Simulation summary

Crystal; Space group; Functional; Remark; me* [m0]
ordered Ca2PCl0.5I0.5; No. 166; PBEsol; -; 0.45
SnCa2Se3; No. 164; HSE06; -; 0.25
SnPbMg2Se4; No. 10; HSE06; doubtful; 0.23
HgBaRbAs; No. 216; TASK; -; 0.23